DFT results

According to B3LYP, Ag2Ga2GeO6 (C2/m) has an incompressibility of 116 GPa.
According to PET-OMAD-S (machine-learned potential), NbRh2Pd (P4/mmm) has an incompressibility of 243 GPa.
According to MACE-MPA-0 (machine-learned potential), MgIn5O8 (F-43m) has an incompressibility of 107 GPa.
At the DFT-r2SCAN level, Cd2CoSn (P63/mmc) shows an incompressibility of 94 GPa.
According to DFT-r2SCAN, LaRhF6 (R-3) (remark: doubtful: it relaxed to a cell whose proportions differ from the given one's by over 8%) has an incompressibility of 18 GPa.
At the DFT-PBEsol level, CuInSiSe4 (I-4) shows an incompressibility of 38 GPa.
According to PET-MAD-S 1.6 (machine-learned potential), Cu2CdGeS4 (I-42m) has an incompressibility of 71 GPa.
According to DFT-HSE06, HfZrIr4Ga2 (Cmmm) has an incompressibility of 236 GPa.
At the DFT-PBEsol level, Cu2InGaSe4 (I-4) shows an incompressibility of 66 GPa.
According to DFT-PBEsol, YNiSiN (P4/nmm) has an incompressibility of 164 GPa.
At the DFT-PBEsol level, SrMg2Se3 (Immm) shows an incompressibility of 55 GPa.
In the lab, MnSiO3 (clinopyroxene P21/c) shows a bulk modulus of 102 GPa. At the rigid-ion Morse (force field) level, MnSiO3 (R-3) shows an incompressibility of 163 GPa.
According to DFT-PBEsol, BaPbHf2O6 (Imm2) has an incompressibility of 148 GPa.
At the DFT-PBEsol level, YIn2S3 (P-3m1) shows an incompressibility of 49 GPa.
According to PET-OMat-S (machine-learned potential), Hf2Co4AgAu (I4/mmm) has an incompressibility of 166 GPa.
In the lab, SrSi2 (SrSi2 type, P4332) shows a bulk modulus of 50.3 GPa. At the DFT-PBEsol level, SrSi2 (P-3m1) shows an incompressibility of 59 GPa.
At the DFT-PBEsol level, ScPdSn (P63mc) shows an incompressibility of 97 GPa.
According to PET-MAD-S 1.6 (machine-learned potential), WPd2In (P4/mmm) has an incompressibility of 167 GPa.
At the PET-OMAD-S (machine-learned potential) level, W4Si7Ge (Imm2) shows an incompressibility of 211 GPa.
According to MACE-MPA-0 (machine-learned potential), Ti8Mo2NiPt (I4/mmm) (remark: doubtful: the cell is unstable against strain in DFT) has an incompressibility of 146 GPa.
According to PET-OMAD-S (machine-learned potential), Zn3GaN4 (P-43m) has an incompressibility of 149 GPa.
At the DFT-PBEsol level, TaNbNi (Fmmm) shows an incompressibility of 221 GPa.
According to SevenNet-0 (machine-learned potential), Sr2ZnCdO2Se2 (Cm) has an incompressibility of 50 GPa.
At the HSE12 level, CaMg2Au3 (P4/mmm) shows an incompressibility of 71 GPa.
At the PET-OMat-S (machine-learned potential) level, MnFe2Pt3 (P2/m) (remark: not the ground state) shows an incompressibility of 178 GPa.
At the DFT-HSE06 level, Pb2GeSi9 (P3m1) shows an incompressibility of 76 GPa.
According to DFT-PBEsol, PdCu4 (I4/m) has an incompressibility of 176 GPa.
According to DFT-r2SCAN, PdAl2 (Fm-3m) has an incompressibility of 121 GPa.
According to DFT-PBEsol, BeZn3STe3 (R3m) has an incompressibility of 58 GPa.
At the EAM (force field) level, Ta2W3Ti2 (R-3m) shows an incompressibility of 203 GPa.
At the PET-OMat-S (machine-learned potential) level, WNb2CN2 (Amm2) shows an incompressibility of 332 GPa.
According to DFT-PBEsol, Ti3Ni2Zn3 (P-62m) has an incompressibility of 139 GPa.